HSE06 gives C on Si's site near the interface of nitrided SiO2 on the polar faces of 4H-SiC (0.9 Å into the amorphous SiO2 from interface 2, the C face, (000-1), of 4H-SiC against nitrided SiO2, at a site bonded to 1 C + 3 O) (remark: one site in one model; includes a wider rearrangement of the stack; not converged with the cell's size; its depth differs with its charge; this method missed its lab check) a U_eff = E(q+1) + E(q−1) − 2E(q) at q = +1 of -0.67 eV. PW6B95-D3(BJ) on a saddle from the learned potential OrbMol-v2 predicts that the gas-phase protolysis TaH3Cp2 + HI → TaH3CpI + CpH (remark: not checked against measurements; DFT didn't confirm this saddle) has an electronic energy of the transition state for step 1 of 2 on the singlet pathway relative to the separated reactants of 95.9 kJ/mol and an electronic energy of the transition state for step 2 of 2 on the singlet pathway relative to the separated reactants of 124.6 kJ/mol. ωB97M(2) with measured sublimation enthalpies and rev-vdW-DF2's formation energy of the solid predicts that the reaction Cu(hfac)(cod)(g) + 2 AlH3(N(CH3)3)(g) → CuAl(s) + AlH2(hfac)(g) + cod(g) + 2 N(CH3)3(g) + 2 H2(g) (cod: 1,5-cyclooctadiene, hfac: hexafluoroacetylacetonate) (remark: the same calculation in ωB97M-V missed its lab check) has a reaction enthalpy ΔH at T = 298 K of -0.81 eV. HSE06 gives Zn on Al's site near the interface of amorphous Al2O3 on amorphous In3GaZn2O8 (0.3 Å into the amorphous In3GaZn2O8 from interface 1, at a site bonded to 5 O) (remark: one site in one model; a metastable level; this method missed its lab check) a (0/-1) charge transition level above the a-In₃GaZn₂O₈ VBM of 1.03 eV, a separation between the amorphous In₃GaZn₂O₈ conduction-band edge and the 0/-1 trap level, EC − Et of 1.23 eV, a (0/-1) charge transition level above the a-Al₂O₃ VBM of 0.86 eV and a separation between the amorphous Al₂O₃ conduction-band edge and the 0/-1 trap level, EC − Et of 4.58 eV. optB88-vdW//rev-vdW-DF2 predicts that the reaction Ni(CH2CHCH2)(Cp)* → Ni(CH2CHCH)(Cp)* + H* on Ni/Si-terminated NiSi(111) precovered with 5.2 Cl per nm² (surface cell area 1.16 nm²) (remark: the same calculation in rev-vdW-DF2 missed its lab check on clean surfaces' barriers; the layer rearranges into a higher form than its reference, and a lower one may exist; the search may have missed a lower arrangement of the layer; the barrier may be too low, as DFT didn't follow the whole path; it binds differently on the clean surface) has a coverage-induced shift of the transition-state energy from its clean-surface value, both relative to the gas phase of 0.52 eV. RPBE on rescaled r2SCAN geometries predicts that S bound to the Al vacancy in AlSc (Pm3̄m, no. 221) (S coordinated by 1 Al and 4 Sc, vacancy formation energy included, S referenced to S₂ gas and removed Al to elemental Al) (remark: not checked against measurements) has a solution energy without ZPE correction of -0.85 eV and a dissolution energy with r2SCAN zero-point correction of -0.82 eV. HSE06 predicts that H interstitial in amorphous In-Si-O (In:Si = 14:1) (averaged over 6 sites, each with 2 In neighbours) (remark: a learned potential made the glass; probably too shallow; leaves out levels buried in the valence band) has an EKS − E_CBM for the occupied H level, q = -1 of -1.63 eV. r2SCAN+rVV10 predicts that a lone Ni adatom on 1.5% biaxially compressed Cu(110) has a shortest interatomic distance to Cu at the equilibrium adsorption site (lowest in energy) of 2.30 angstrom, an elevation above the unadsorbed surface's outermost atom at the energetically lowest site of 1.05 angstrom, a net atomic charge from Bader analysis at the most stable site of -0.09 e and a size of the adatom's Hirshfeld spin moment at its lowest-energy binding site of 0.26 Bohr magnetons. r2SCAN+rVV10 predicts that the reaction O-AlMe2* + N2O → O-AlMe(OMe)* + N2 (oxidant's insertion; following O-H* + AlMe3 → O-AlMe2* + CH4; the grafted Al is bonded to one O and one OH of the surface) on hydroxylated α-Al₂O₃(0001) with 15.3 bridging OH/nm² (1.37 nm² surface cell) (remark: not checked against measurements) has an energy barrier measured from the adsorbed state of 1.49 eV, an apparent barrier referenced to separated reactants of 1.13 eV, an activation energy of the reverse reaction starting from the adsorbed products of 4.53 eV and an Ea,overall incl. desorption (largest energy increase from any state to a later one) of 1.49 eV. r2SCAN+rVV10 predicts that a freestanding (100)-oriented Hf₀.₅Zr₀.₅O₂ thin film 6 cation layers thick, cut from the ferroelectric orthorhombic Pca2_1 phase (polar axis c, Hf and Zr in alternating planes, 1×2 cell, bare, doped with 2 La for Hf and 1 O vacancy per 51 Å² cell, dopants in the second cation layer at the face with the lower vacuum level before doping) (remark: not checked against measurements) has a mean doping-induced bond-vector change in cation layer 1 from the face with the higher pre-doping vacuum level of 0.01 angstrom, a mean doping-induced bond-vector change in cation layer 2 from the face with the higher pre-doping vacuum level of 0.02 angstrom, a mean doping-induced bond-vector change in cation layer 3 from the face with the higher pre-doping vacuum level of 0.04 angstrom, a mean doping-induced bond-vector change in cation layer 4 from the face with the higher pre-doping vacuum level of 0.14 angstrom, a mean doping-induced bond-vector change in cation layer 5 from the face with the higher pre-doping vacuum level of 0.51 angstrom and a mean doping-induced bond-vector change in cation layer 6 from the face with the higher pre-doping vacuum level of 0.60 angstrom. LAK on r2SCAN geometries gives iodine-doped ZnSe (F-43m) with a dopant concentration of 6.9×10²⁰ atoms/cm³ (3.12% of the selenium replaced) (without spin-orbit coupling, periodic arrangement of neutral dopant atoms, undoped bulk r2SCAN cell dimensions) (remark: not checked against measurements; the sampled k-points may miss some valleys) a Fermi energy above the conduction band edge for jellium doping of the pure host to the same electron density of 1.074 eV. LAK on r2SCAN geometries predicts that a Ga atom (bonded to 4 O; 3.25 Å from the defect) at an O vacancy (charge +2; the missing O was bonded to 3 Ga; nearest metals Ga at 1.6 Å, Ga at 2.5 Å, Ga at 2.7 Å, Ga at 3.2 Å and Ga at 3.3 Å) in am-Ga₂O₃ (remark: such values missed their lab check; a learned potential made the glass) has a C_Q(⁷¹Ga) of 11.2 MHz.